DFT results

Formula & Space group & Functional & Remark & Formation energy referenced to the Immm phases of Mg$_3$In$_2$Ga$_3$ and Mg$_3$Tl$_2$Ga$_3$ [meV per atom] \\
\hline
Mg6Tl3InGa6 & C2 & vdW-DF2 & doubtful: it includes the strain energy of another functional's geometry & 3.028 \\